Mg2RhIn in Cmcm, No. 63 (+3.6% shear strain between [001] and [010]) was studied in vdW-DF3-opt1, where its density of electronic states g(E) within roughly 0.2 eV on either side of the Fermi level equals 0.437 states/eV per atom.
Fe2PdAl2B2 in Cmmm, No. 65 (-2.4% biaxial strain in the (001) plane) was studied in HSE06 hybrid DFT, where its density of electronic states g(E) within roughly 0.2 eV on either side of the Fermi level equals 0.209 states/eV per atom, its spin polarization near the Fermi level equals -12.29 % and its maximum local spin moment equals 1.997 μ_B.